First-principles data

SnHfSi₂O₇ (C2), vanadium substitutional on Hf / r2SCAN with HSE06 band edges / free-to-bound emission linewidth at 300 K (hole capture in charge state -2): 0.71 eV